First-principles data

Formula & System & Functional & Remark & Highest phonon wavenumber at q = 0 (without LO–TO splitting) [cm^-1] \\
\hline
D019 Ni3Sn & +2.4% uniaxial strain along [1-100] & DFT (r2SCAN) & without LO-TO splitting & 271 \\